PBEsol+DMFT run on Hf5Mn4Co (space group P4/mmm, No. 123), lattice parameters set to Hf5Ru4Co values finished: largest lasting moment of a d shell in the paramagnet = 1.003 μB, largest instantaneous moment of a d shell = 2.151 μB, mass enhancement of the quasiparticles = 1.699
MACE-MPA-0+D3(BJ) (machine-learned potential) run on Sb2STe2 (space group Cm) finished: volume = 28.8 Å³ per atom
DFT-HSE06 run on LiGeBiSe3 (space group Cm, No. 8) finished: density = 5.976 g/cm³, mean distance to the nearest neighbour = 2.682 Å, lattice constant a = 14.34 Å, lattice constant b = 8.142 Å, lattice constant c = 10.01 Å, β of the conventional cell = 90.35 °
PET-OMat-S (machine-learned potential) run on Ti3Ga4 (space group Immm, No. 71) (remark: without LO-TO splitting) finished: top optical phonon = 283 cm⁻¹